Simulation summary

## isolated neutral Sn–Ba atom pair, lowest electronic state found, relative to the separated-atom limit
scalar-relativistic MP2 results
remark: not checked against measurements
potential energy of interaction with the atoms 1.6 Å apart: 33.59 eV
potential energy of interaction with the atoms 1.8 Å apart: 16.01 eV
potential energy of interaction with the atoms 2 Å apart: 7.226 eV
potential energy of interaction with the atoms 2.2 Å apart: 2.919 eV
potential energy of interaction with the atoms 2.4 Å apart: 0.912 eV
potential energy of interaction with the atoms 2.6 Å apart: -0.006 eV

## isolated neutral P–Cl atom pair, lowest electronic state found, relative to the separated-atom limit
scalar-relativistic PBE0 results
remark: not checked against measurements
potential energy of interaction with the atoms 0.45 Å apart: 870.4 eV
potential energy of interaction with the atoms 0.5 Å apart: 645.3 eV
potential energy of interaction with the atoms 0.6 Å apart: 380.6 eV
potential energy of interaction with the atoms 0.7 Å apart: 242.5 eV
potential energy of interaction with the atoms 0.8 Å apart: 163.3 eV
potential energy of interaction with the atoms 0.9 Å apart: 110.4 eV